rev-vdW-DF2 run on SnGeS₂Se₂ (Pm, No. 6), sheet, 1-layer (remark: doubtful) finished: ionization energy = 6.01 eV
HSE06@PBE run on Ga₄Se₃S, neutral vacancy on the sulfur sublattice in a sheet, 32-site supercell finished: ionization energy = 5.87 eV
HSE06@PBE run on (010) MgSiP₂ surface (Pna2₁, No. 33), film thickness 4.0 Å finished: ionization energy = 6.41 eV
DFT-LDA run on low quartz (SiO₂), (0001) surface plane, film thickness 5.5 Å finished: ionization energy = 8.26 eV; vs expt.: SiO2 (amorphous): ionisation energy = 9.4 eV
DFT (PBEsol) run on (001) ScLuO₃ surface (C2/m, No. 12), film thickness 17.6 Å finished: ionization energy = 6.07 eV
TPSS run on Cd2SeTe (P3m1), (11-20) surface, 8.9 Å film finished: ionization energy = 5.62 eV
DFT (PBE) run on Cd5STe4 (R3m), (11-20) surface, 6.9 Å film finished: ionization energy = 5.41 eV
DFT (PBE) run on (100) anatase-type ZrO₂ surface, film thickness 4.0 Å finished: ionization energy = 7.10 eV
MS2 run on Ga₂TeS, sheet (remark: doubtful) finished: ionization energy = 5.35 eV
DFT (PBEsol) run on (11-20) NaBiS₂ surface (R-3m, No. 166), film thickness 8.0 Å finished: ionization energy = 4.79 eV
HSE06 hybrid DFT run on WSeTe, neutral vacancy on the tellurium sublattice in a sheet, 36-site supercell (remark: doubtful) finished: ionization energy = 5.71 eV
DFT (PBEsol) run on (11-20) In₂AlPSb₂ surface (P3m1, No. 156), film thickness 6.5 Å finished: ionization energy = 5.00 eV